Simulation summary

We ran PBEsol on CrVO4 (Cmmm) (uniaxial strain ∥ [001]: -2%) and found that its net magnetization is 0.50 μB/atom.
When VMoO5 (I4mm) is calculated with WC (remark: doubtful: it includes the strain energy of another functional's geometry), the ΔHf is -2.04 eV atom⁻¹.
We ran PBE+U on Li14Mn2O9 (P-3) and found that its net magnetization is 0.40 μB/atom.
When an isolated sheet of ZrTiSnS6 (constrained to the ZrTiSnSe6 lattice) is calculated with r2SCAN+rVV10, the valence band maximum below the vacuum level is 7.00 eV.